Relaxed structures from a DFT study of S on O's site in InGaZnO4 (P2/m); Ga and Zn ordered in rows

They can include metastable forms, forms that only their symmetry keeps from distorting, and reference structures, such as a clean host or a free molecule. Many lattices were held, and may come from another functional. Learned potentials proposed many of the starting structures, and made any amorphous part.

A supercell with the defect (12 Ga, 12 In, 47 O, 1 S and 12 Zn atoms), relaxed in r2SCAN:
84
Lattice="1.6403 4.7527 -8.5799 1.5974 -6.6892 -8.6074 -9.9304 5.6838 -0.0275" pbc="T T T"
Ga -1.741 0.907 -17.157
O -0.121 -0.068 -16.95
O -5.006 2.816 -16.912
O -1.775 0.888 -15.021
O -6.611 3.783 -14.924
Zn -0.055 -0.041 -14.709
Ga -5.016 2.815 -14.709
O -3.432 -0.092 -12.838
O -5.014 2.81 -12.771
O -6.599 5.632 -12.827
O -0.024 -0.067 -12.742
O -1.74 2.867 -12.736
O 1.625 -2.852 -12.632
In -1.795 0.868 -11.863
In 1.699 0.878 -11.807
In -5.039 0.898 -11.652
In -0.059 -1.919 -11.635
In -6.649 3.751 -11.634
In -3.341 3.767 -11.614
O -1.762 -0.991 -10.673
O -3.385 1.819 -10.67
O -6.653 7.529 -10.659
O -0.081 -3.828 -10.619
O -5.015 4.707 -10.622
O -5.027 -1.011 -10.534
O 1.632 -0.969 -10.513
O -6.673 1.851 -10.531
O -1.669 4.76 -10.508
S -0.064 1.865 -10.418
Zn -1.703 -0.94 -8.714
Zn -3.327 1.853 -8.693
Zn -6.658 7.578 -8.688
Zn -0.046 -3.821 -8.648
Ga -5.043 -0.996 -8.591
Ga -6.66 1.855 -8.591
Ga -8.31 4.721 -8.596
Zn -4.986 4.709 -8.643
Ga -1.683 4.724 -8.569
O -3.398 -1.951 -8.371
O -5.043 0.888 -8.419
O -6.704 3.735 -8.411
O -0.016 -1.868 -8.266
O -8.274 0.924 -8.304
O -3.279 3.78 -8.3
O -4.948 6.66 -8.269
Ga -0.017 1.898 -8.196
O -0.06 3.815 -8.2
O -8.311 6.584 -8.23
O -1.67 0.935 -8.108
O -5.078 -0.994 -6.483
O -6.676 1.842 -6.472
O -8.316 4.665 -6.451
O -4.938 4.749 -6.361
O -1.752 4.711 -6.407
O 0.034 -3.803 -6.332
O -3.327 1.92 -6.291
O -0.063 1.872 -6.27
O -6.572 7.638 -6.314
Ga -0.004 -1.91 -6.154
O -1.629 -0.951 -6.217
Ga -8.275 0.906 -6.199
Ga -4.982 6.637 -6.179
Zn -3.364 -1.912 -6.127
Ga -1.724 0.937 -6.09
Ga -3.334 3.786 -6.097
Zn -5 0.918 -6.034
Zn -6.632 3.76 -6.046
Zn -0.017 3.876 -5.984
Zn -8.235 6.588 -6.015
O 0.034 -1.906 -4.224
O -1.693 1.017 -4.171
O -3.335 3.794 -4.158
O -4.956 0.935 -4.057
O -6.612 3.778 -4.074
O -8.261 6.636 -4.059
In -1.675 -0.884 -3.239
In -6.617 1.865 -3.056
In -3.335 1.911 -3.011
In 0.002 1.925 -3.026
In -8.293 4.716 -3.041
In -4.991 4.724 -3.047
O -0.049 0.008 -2.06
O -4.98 2.842 -1.9
Zn -0.011 -0.01 -0.086

A supercell with the defect (12 Ga, 12 In, 47 O, 1 S and 12 Zn atoms), relaxed in HSE06:
84
Lattice="1.6403 4.7527 -8.5799 1.5974 -6.6892 -8.6074 -9.9304 5.6838 -0.0275" pbc="T T T"
Ga -1.745 0.903 -17.166
O -0.128 -0.073 -16.956
O -5.003 2.819 -16.919
O -1.778 0.884 -15.018
O -6.604 3.788 -14.916
Zn -0.056 -0.042 -14.699
Ga -5.013 2.818 -14.7
O -3.426 -0.089 -12.828
O -5.017 2.809 -12.765
O -6.606 5.634 -12.819
O -0.025 -0.065 -12.727
O -1.736 2.865 -12.723
O 1.624 -2.853 -12.624
In -1.796 0.869 -11.851
In 1.7 0.879 -11.803
In -5.039 0.899 -11.652
In -0.059 -1.919 -11.636
In -6.65 3.751 -11.635
In -3.341 3.768 -11.619
O -1.76 -0.997 -10.679
O -3.389 1.823 -10.68
O -6.65 7.533 -10.671
O -0.082 -3.83 -10.632
O -5.016 4.707 -10.636
O -5.026 -1.009 -10.541
O 1.633 -0.972 -10.519
O -6.673 1.853 -10.537
O -1.671 4.762 -10.517
S -0.061 1.867 -10.423
Zn -0.046 -3.822 -8.656
Zn -1.702 -0.945 -8.715
Zn -3.33 1.857 -8.699
Zn -4.986 4.71 -8.651
Zn -6.658 7.578 -8.695
Ga -5.046 -0.999 -8.598
Ga -6.665 1.852 -8.597
Ga -8.312 4.717 -8.604
Ga -1.687 4.723 -8.58
O -3.408 -1.959 -8.379
O -5.054 0.882 -8.424
O -6.711 3.73 -8.415
O -0.008 -1.868 -8.271
O -8.271 0.926 -8.307
O -3.275 3.785 -8.308
O -4.944 6.663 -8.272
Ga -0.022 1.894 -8.196
O -0.069 3.811 -8.209
O -8.318 6.577 -8.239
O -1.671 0.937 -8.113
O -5.081 -0.998 -6.476
O -6.682 1.839 -6.465
O -8.322 4.664 -6.443
O -1.756 4.708 -6.399
O -4.929 4.755 -6.351
O 0.04 -3.799 -6.326
O -3.319 1.928 -6.282
O -0.067 1.869 -6.278
O -6.562 7.643 -6.306
O -1.623 -0.948 -6.221
Ga -8.274 0.907 -6.191
Ga -4.977 6.641 -6.169
Zn -3.364 -1.916 -6.119
Ga 0 -1.909 -6.144
Ga -1.722 0.936 -6.088
Ga -3.331 3.79 -6.085
Zn -5.001 0.919 -6.03
Zn -6.632 3.761 -6.041
Zn -0.017 3.874 -5.981
Zn -8.234 6.589 -6.013
O 0.029 -1.906 -4.217
O -1.692 1.01 -4.17
O -6.61 3.78 -4.063
O -3.337 3.793 -4.149
O -8.26 6.639 -4.051
O -4.958 0.937 -4.048
In -1.675 -0.882 -3.234
In -6.617 1.865 -3.057
In -3.335 1.911 -3.016
In 0.003 1.925 -3.026
In -8.292 4.717 -3.046
In -4.99 4.725 -3.044
O -0.044 0.01 -2.072
O -4.978 2.841 -1.908
Zn -0.012 -0.01 -0.094

A supercell with the defect (12 Ga, 12 In, 47 O, 1 S and 12 Zn atoms), relaxed in PBEsol:
84
Lattice="1.6403 4.7527 -8.5799 1.5974 -6.6892 -8.6074 -9.9304 5.6838 -0.0275" pbc="T T T"
Ga -1.741 0.906 -17.159
O -0.117 -0.067 -16.949
O -5.008 2.817 -16.908
O -1.773 0.887 -15.025
O -6.614 3.783 -14.925
Zn -0.056 -0.043 -14.707
Ga -5.016 2.816 -14.709
O -3.431 -0.091 -12.836
O -5.013 2.81 -12.769
O -6.599 5.633 -12.824
O -0.025 -0.065 -12.743
O -1.738 2.864 -12.737
O 1.624 -2.853 -12.635
In -1.794 0.869 -11.857
In 1.698 0.878 -11.805
In -5.038 0.9 -11.652
In -0.059 -1.919 -11.636
In -6.649 3.751 -11.634
In -3.341 3.768 -11.615
O -1.761 -0.992 -10.671
O -3.384 1.821 -10.666
O -6.653 7.532 -10.656
O -0.08 -3.828 -10.617
O -5.014 4.708 -10.621
O -5.026 -1.01 -10.536
O 1.63 -0.97 -10.514
O -6.674 1.852 -10.532
O -1.671 4.757 -10.51
S -0.063 1.865 -10.418
Zn -1.701 -0.942 -8.715
Zn -3.327 1.855 -8.693
Zn -6.657 7.58 -8.689
Zn -0.045 -3.82 -8.648
Ga -5.042 -0.995 -8.592
Ga -6.661 1.854 -8.591
Ga -8.31 4.719 -8.598
Zn -4.985 4.711 -8.644
Ga -1.684 4.723 -8.571
O -3.395 -1.95 -8.368
O -5.042 0.89 -8.416
O -6.702 3.736 -8.408
O -0.018 -1.87 -8.266
O -8.276 0.922 -8.304
O -3.282 3.779 -8.297
O -4.951 6.66 -8.27
Ga -0.017 1.897 -8.194
O -0.056 3.816 -8.201
O -8.307 6.585 -8.232
O -1.673 0.932 -8.112
O -5.075 -0.993 -6.482
O -6.676 1.843 -6.471
O -8.316 4.667 -6.453
O -4.941 4.749 -6.362
O -1.75 4.711 -6.411
O 0.03 -3.804 -6.334
O -3.329 1.919 -6.295
O -0.062 1.871 -6.27
O -6.575 7.637 -6.317
Ga -0.004 -1.91 -6.151
O -1.633 -0.954 -6.218
Ga -8.277 0.906 -6.196
Ga -4.982 6.639 -6.177
Zn -3.365 -1.915 -6.126
Ga -1.725 0.934 -6.088
Ga -3.334 3.786 -6.098
Zn -5.002 0.918 -6.033
Zn -6.634 3.761 -6.048
Zn -0.018 3.875 -5.984
Zn -8.235 6.587 -6.015
O 0.033 -1.906 -4.222
O -1.692 1.018 -4.169
O -3.333 3.793 -4.157
O -4.956 0.935 -4.059
O -6.613 3.778 -4.077
O -8.262 6.637 -4.062
In -1.675 -0.885 -3.238
In -6.617 1.866 -3.056
In -3.335 1.911 -3.01
In 0.003 1.925 -3.024
In -8.292 4.717 -3.042
In -4.99 4.724 -3.05
O -0.047 0.007 -2.058
O -4.981 2.843 -1.903
Zn -0.009 -0.01 -0.088

A supercell with the defect (12 Ga, 12 In, 47 O, 1 S and 12 Zn atoms), relaxed in RPBE:
84
Lattice="1.6403 4.7527 -8.5799 1.5974 -6.6892 -8.6074 -9.9304 5.6838 -0.0275" pbc="T T T"
Ga -1.741 0.908 -17.161
O -0.118 -0.068 -16.957
O -5.007 2.817 -16.915
O -1.773 0.888 -15.013
O -6.615 3.78 -14.925
Zn -0.052 -0.041 -14.714
Ga -5.016 2.816 -14.706
O -3.44 -0.095 -12.839
O -5.01 2.811 -12.768
O -6.595 5.63 -12.825
O -0.023 -0.067 -12.747
O -1.741 2.867 -12.741
O 1.624 -2.851 -12.632
In -1.792 0.87 -11.871
In 1.694 0.88 -11.805
In -5.038 0.899 -11.65
In -0.06 -1.918 -11.632
In -6.649 3.752 -11.633
In -3.34 3.767 -11.608
O -1.763 -0.986 -10.673
O -3.378 1.815 -10.666
O -6.659 7.526 -10.655
O -0.081 -3.827 -10.611
O -5.015 4.709 -10.616
O -5.026 -1.012 -10.534
O 1.628 -0.965 -10.515
O -6.674 1.851 -10.53
O -1.665 4.753 -10.51
S -0.07 1.861 -10.417
Zn -1.701 -0.936 -8.718
Zn -3.321 1.852 -8.693
Zn -6.66 7.58 -8.689
Zn -0.045 -3.82 -8.644
Ga -5.041 -0.995 -8.593
Ga -6.659 1.855 -8.592
Ga -8.313 4.721 -8.603
Zn -4.986 4.711 -8.64
Ga -1.684 4.72 -8.574
O -3.391 -1.948 -8.373
O -5.038 0.891 -8.418
O -6.704 3.738 -8.413
O -0.021 -1.869 -8.273
O -8.275 0.921 -8.311
O -3.282 3.778 -8.306
O -4.95 6.662 -8.276
Ga -0.014 1.899 -8.196
O -0.056 3.815 -8.205
O -8.309 6.586 -8.238
O -1.667 0.934 -8.113
O -5.076 -0.994 -6.479
O -6.674 1.843 -6.467
O -8.317 4.668 -6.45
O -4.941 4.748 -6.361
O -1.751 4.71 -6.407
O 0.031 -3.804 -6.329
O -3.329 1.919 -6.297
O -0.058 1.874 -6.256
O -6.578 7.638 -6.317
Ga -0.004 -1.909 -6.151
O -1.631 -0.952 -6.211
Ga -8.275 0.904 -6.195
Ga -4.984 6.639 -6.178
Zn -3.362 -1.912 -6.133
Ga -1.722 0.937 -6.083
Ga -3.334 3.786 -6.096
Zn -5 0.917 -6.033
Zn -6.633 3.761 -6.049
Zn -0.018 3.877 -5.98
Zn -8.235 6.586 -6.011
O 0.035 -1.906 -4.221
O -1.692 1.023 -4.166
O -3.332 3.794 -4.157
O -4.953 0.933 -4.059
O -6.617 3.778 -4.079
O -8.264 6.635 -4.058
In -1.676 -0.891 -3.241
In -6.618 1.865 -3.058
In -4.991 4.724 -3.051
In -3.335 1.911 -3.006
In 0.001 1.924 -3.021
In -8.294 4.715 -3.035
O -0.055 0.002 -2.056
O -4.984 2.844 -1.903
Zn -0.011 -0.011 -0.088
